Computed values

Within PBEsol+D3, Ga₂InP₂Sb (0 1 0) (Cm) (4.1-Å-thick slab) is found to have a VBM depth below vacuum of 5.31 eV.